First-principles data

crystal & symmetry & case & theory & total spin moment per cell [Bohr magnetons] & max. atomic spin moment m$_{s}$ [Bohr magnetons] \\
\hline
Al$_{2}$MgO$_{4}$ spinel & Fd$\bar{3}$m, no. 227 & aluminum-site mercury, 1 of 16 replaced & WC & 1 & 0.190 \\